PBEsol predicts that Ag1 Zr3 (#223) has an electron-phonon coupling constant λ of 0.890 and a conduction-electron mean free path at room temperature of 2.054 nm.